crystal & symmetry & system & functional & remark & result \\
\hline
MgCN2 & R-3m & at 16 GPa & PBEsol & - & direction-averaged hole mass m$_h$ (harmonic mean) 1.051 m0 \\
La$_2$CuBiS$_5$ & Ima2 & - & r2SCAN+D4 & - & direction-averaged hole mass m$_h$ (harmonic mean) 1.546 m0 \\
Pb2SnSTeSe & Imm2 & - & r²SCAN & doubtful & direction-averaged hole mass m$_h$ (harmonic mean) 0.123 m0 \\
Ba$_3$STe$_2$ & P-3m1 & - & MGGAC & - & direction-averaged hole mass m$_h$ (harmonic mean) 0.586 m0 \\
Fr2NaInF6 & Fm-3m & - & mTASK & doubtful & direction-averaged hole mass m$_h$ (harmonic mean) 5.303 m0 \\
LaHgAsO & P4/nmm & - & rMGGAC & - & direction-averaged hole mass m$_h$ (harmonic mean) 0.375 m0 \\
BaSr3Mg2As4 & Cm & - & PBEsol & - & direction-averaged hole mass m$_h$ (harmonic mean) 0.377 m0; max. Γ phonon freq. (computed cell) 275.0 cm⁻¹; ΔH$_{mix}$ relative to Ba$_2$MgAs$_2$ (Cmc21) and Sr$_2$MgAs$_2$ (Cmc21) 14.80 meV per atom \\
Li$_2$SnMg$_2$Te$_4$ & C2/m & - & LDA & - & direction-averaged hole mass m$_h$ (harmonic mean) 0.519 m0 \\
AgAlSiTeSe3 & P1 & - & LDA & doubtful & direction-averaged hole mass m$_h$ (harmonic mean) 1.349 m0 \\
CdAlAsTe & R3m & - & mBEEF & - & direction-averaged hole mass m$_h$ (harmonic mean) 0.240 m0 \\
LiSr$_2$CuO$_4$ & P4/mmm & - & M11-L & - & direction-averaged hole mass m$_h$ (harmonic mean) 1.109 m0 \\
ordered Cd$_{0.5}$Hg$_{0.25}$Mg$_{0.25}$S & Pmm2 & - & r²SCAN & - & direction-averaged hole mass m$_h$ (harmonic mean) 0.707 m0 \\
Cd1 O2 Sr1 & R$\bar{3}$m & - & PBEsol & doubtful & direction-averaged hole mass m$_h$ (harmonic mean) 0.971 m0 \\
YScN$_2$ & Cmmm & - & MS0 & - & direction-averaged hole mass m$_h$ (harmonic mean) 0.378 m0 \\
NaGaS$_2$ & I4/mcm & - & MS1 & - & direction-averaged hole mass m$_h$ (harmonic mean) 0.954 m0 \\
ordered K$_{0.5}$Na$_{0.5}$TlBr$_2$ & P2/m & - & PBEsol & - & direction-averaged hole mass m$_h$ (harmonic mean) 0.825 m0; G$_{VRH}$ 8.15 GPa; Hill Young's modulus E$_H$ 21.40 GPa; Voigt-Reuss-Hill Poisson ratio ν$_{VRH}$ 0.313; longitudinal sound velocity v$_l$ (polycrystalline) 2.456 km s⁻¹ \\
Ga2Al2NP3 & C2 & - & PBEsol & - & direction-averaged hole mass m$_h$ (harmonic mean) 0.308 m0; G$_{VRH}$ 56.99 GPa; Hill Young's modulus E$_H$ 144.5 GPa; Voigt-Reuss-Hill Poisson ratio ν$_{VRH}$ 0.268; theoretical Vickers hardness (H$_v$, empirical model) 8.605 GPa \\
trizinc divanadate & P-1 & - & r²SCAN & - & direction-averaged hole mass m$_h$ (harmonic mean) 2.155 m0 \\
Ge$_6$SiO$_8$ & F-43m & - & WC & doubtful & direction-averaged hole mass m$_h$ (harmonic mean) 4.087 m0 \\
BeHgS$_2$ & Pmn2$_1$ & - & PBEsol & - & direction-averaged hole mass m$_h$ (harmonic mean) 0.915 m0; G$_{VRH}$ 32.21 GPa; Hill Young's modulus E$_H$ 84.12 GPa; energy difference ΔE with respect to the P-4m2 phase -13.70 meV per atom; Voigt-Reuss-Hill Poisson ratio ν$_{VRH}$ 0.306 \\
AuAlS2 & Pccm & - & vdW-DF3-opt1 & - & direction-averaged hole mass m$_h$ (harmonic mean) 0.301 m0 \\
Fr$_2$RbBiH$_6$ & Fm-3m & - & HSE12 & - & direction-averaged hole mass m$_h$ (harmonic mean) 1.080 m0; G$_{VRH}$ 8.28 GPa; Hill Young's modulus E$_H$ 20.92 GPa; C$_{11}$ 31.57 GPa; C$_{12}$ 6.24 GPa; C$_{44}$ 6.20 GPa \\
ScAl$_3$Si$_2$O$_{10}$ & Pnn2 & - & PBEsol & - & direction-averaged hole mass m$_h$ (harmonic mean) 3.232 m0 \\
CaLaPTe & R3m & - & LDA & - & direction-averaged hole mass m$_h$ (harmonic mean) 0.363 m0 \\
KLuO$_2$ & P6$_3$/mmc & - & PBEsol & - & direction-averaged hole mass m$_h$ (harmonic mean) 1.215 m0; G$_{VRH}$ 56.45 GPa; Hill Young's modulus E$_H$ 141.0 GPa; C$_{11}$ 212.3 GPa; C$_{12}$ 57.79 GPa \\
SrCoS$_2$O$_8$ & C2/m & - & HISS & doubtful & direction-averaged hole mass m$_h$ (harmonic mean) 5.052 m0 \\
GeSSe & P2$_1$/c & - & rVV10 & doubtful & direction-averaged hole mass m$_h$ (harmonic mean) 0.632 m0 \\
B$_7$N$_4$P$_3$ & I-4m2 & - & r²SCAN & doubtful & direction-averaged hole mass m$_h$ (harmonic mean) 0.340 m0 \\
Hf$_3$S$_5$Se & R3 & - & BEEF-vdW & - & direction-averaged hole mass m$_h$ (harmonic mean) 0.382 m0 \\
BeCd$_3$TeS$_3$ & R3m & - & PBEsol & doubtful & direction-averaged hole mass m$_h$ (harmonic mean) 0.411 m0 \\
ordered Bi$_2$S$_{2.5}$Te$_{0.5}$ & C2/m & - & r²SCAN & doubtful & direction-averaged hole mass m$_h$ (harmonic mean) 0.405 m0 \\
K$_2$Mg$_3$PbP$_4$ & C222 & - & PBEsol & doubtful: the gap is so narrow that the bands may be inverted & direction-averaged hole mass m$_h$ (harmonic mean) 0.628 m0 \\